r2SCAN+U predicts that KCu5V3O13 [P-1] has an O 2p orbital occupancy per atom of 4.9 and an occupied O 2p band centre relative to the VBM of -2.77 eV.
DFT (r2SCAN) predicts that Ag4ScTi [P4/mmm] has a modulus of rigidity of 32.3 GPa, a modulus of elasticity in tension of 88.2 GPa, a Poisson's ratio of 0.36, a mass per unit volume of 8.19 g/cm3, a bulk modulus of 109 GPa and a universal elastic anisotropy index of 15.
DFT (r2SCAN) predicts that Mg9Sc11Zn4 [Cmmm] has a ρλ along the worst axis of 33.4 ×10⁻¹⁶ Ω m² and a spin polarization P of the electric current of -1 %.
DFT (r2SCAN) predicts that FeIr9Ru2 [P4/mmm] has a d ln M/d ln V of 0.83 and a bulk modulus of 344 GPa.
DFT (r2SCAN) gives Sr2PtGa3 [P63/mmc] a N(EF) of 0.31 per eV per atom.
DFT (r2SCAN) predicts that MnAuGa [Immm] has an average Bader charge of Mn of 0.84 e, an average Bader charge of Au of -1.04 e and an average Bader charge of Ga of 0.20 e.
r2SCAN+rVV10 predicts that Bi3Ir [Im-3] has a total solar absorptance of an opaque surface of 42 %, a light transmittance τv of a 10 nm layer of 14 % and an average interband ε₂ between 800 and 2500 nm of 23.
r2SCAN+rVV10 gives BiLa3Te2 [Immm] a NN La–Bi separation of 3.26 Å and a NN La–Te separation of 3.26 Å.